First-principles data

Calculations on the (001) surface of Ni7Cu6AlGe2 (Pmmm) with r2SCAN (remark: on the NiGe side of (001), next to Ni) yield a dissociative adsorption barrier of gas-phase H2O (r2SCAN) of 0.24 eV, a ΔE‡_diss(H2O*, r²SCAN) of 0.73 eV, a DFT-r2SCAN transition-state energy for bond cleavage in H2O of 0.24 eV and a final-state energy for H2O dissociation onto adjacent sites (r2SCAN) of -1.06 eV.
Calculations on the Li-Ta-Os compound LiTa3Os4 (R-3m) with r2SCAN yield an enthalpy of formation of -0.39 eV atom⁻¹.
Calculations on Hf2N2Te (P42/nmc) with HSE06 yield a calculated smallest direct gap of 2.09 eV.
With PBEsol, we obtain for Cu24AsSe6S5 (P1) an enthalpy of formation of -0.09 eV atom⁻¹.
With r2SCAN+rVV10, we obtain for the cesium niobium telluride CsNbTe3 (P63/mmc) a bulk modulus B of 21 GPa.
Calculations on the magnesium scandium titanium oxide Mg2Sc2Ti2O9 (P-3c1) with HSE06 yield a calculated band gap of 4.72 eV.
Calculations on the Rb-Ba-Pt compound RbBa2Pt8 (R3m) with r2SCAN yield a magnetic moment of 0.00 μ_B/atom.
With r2SCAN, we obtain for LaNi2Ir3 (P6/mmm) a shear modulus μ of 91 GPa and a Young's modulus of elasticity of 238 GPa.
With r2SCAN, we obtain for the (101) surface of Pt2Si (I4/mmm) an E_surf of 1.41 J m-2.
With r2SCAN+rVV10, we obtain for the (01-114) facet of radium barium oxide Ra4BaO5 (R-3m) an ionization energy (IE) calculated with a semilocal XC functional of 3.15 eV and an electron affinity χ from a semilocal functional of 0.37 eV.
Calculations on the Fe-Ni-Ga compound FeNiGa (P-3m1) with r2SCAN yield an enthalpy of formation of -0.20 eV atom⁻¹.
With DD-r2SCANH with spin-orbit coupling, we obtain for InSiAsO6 (P312) an excess of the smallest direct bandgap over the fundamental bandgap at the DD-r2SCANH level of 0.22 eV.